Simulation summary

Compound	Case	Method	Remark	¹⁷O NMR quadrupolar coupling parameter C_Q [MHz]
non-crystalline InGaZnO₄ formed by cooling at 270 kelvin per picosecond	O atom (bonded to 2 Ga at 1.77 to 1.78 Å), defect-free, quenched sample 3	HSE06 on r2SCAN geometries	such values missed their lab check; a learned potential made the glass	-7.11